At the LDA level, MoOBr2I2 (C2/m) (+1.5% biaxial strain in the (001) plane) shows a mean atomic volume of 26.4 A^3/atom.